Crystal  Space group  System  Functional  Unit-cell parameter a [Å]  b [Å]  Cell parameter along the c axis [Å]  D_calc [g/cm3]  Mean nearest-neighbor separation [Å]  Shortest center-to-vertex distance in the N coordination polyhedron [Å]
YSc3InN5  Imm2  at 5 GPa  r2SCAN  3.246  4.615  16.13  5.615  2.252  2.198